Computed values

compound	space group	case	theory	result
Co3NiIr2	P-62m, no. 189	-	DFT (r2SCAN)	shear modulus G 128 GPa; Young's modulus E 330 GPa
Li2HfGeO5	P4/nmm, no. 129	-	r2SCAN+rVV10	ΔH_f -2.7 eV atom⁻¹
ordered CdTe0.75Se0.25	I-42m, no. 121	pair: Se Te	a learned potential	energy cost of the most favorable two-atom site exchange from a machine learning interatomic potential, in cells relaxed by that potential and not by DFT 0.00 eV; energy above the parent crystal of the most favorable other chemical ordering, from a machine-learning interatomic potential in cells optimized by it and not by DFT (smallest cells, or any if clearly below the parent) 1 meV atom⁻¹
Th2Au2In	P4/mbm, no. 127	-	DFT (r2SCAN)	compression modulus 103 GPa